[HSE06] monoclinic scandium zirconium cobalt silicide ScZrCoSi2 in C2/m: calculated bandgap = 0.00 eV
[PBEsol] MnZnB in Cmmm: calculated bandgap = 0.00 eV
[HSE06+D3] CH5NS2 in Pc, at 4 GPa: calculated bandgap = 2.18 eV
[HSE06] V5C3P2 in R-3m: calculated bandgap = 0.00 eV